Computed values

When an O atom (bonded to 1 In and 2 Ga; 2.91 Å from the defect) at an O vacancy holding one H (charge +1; as H on metal; the missing O was bonded to 3 In; nearest metals In at 2.0 Å, In at 2.2 Å, In at 2.3 Å, Ga at 3.2 Å and Zn at 3.6 Å) in low-density amorphous structure of InGaZnO4 at 4.75 grams per cubic centimetre is calculated with HSE06 on r²SCAN geometries (remark: such values missed their lab check; a learned potential made the glass), the NQCC C_Q for ¹⁷O is 6.28 MHz.